DFT results

ZnCd2C3N6 (C2/m), -1% biaxial strain in the (010) plane; r2SCAN; longest Cd–neighbour distance in the first coordination sphere 2.363 Å; strain perpendicular to the (010) plane 1.110 %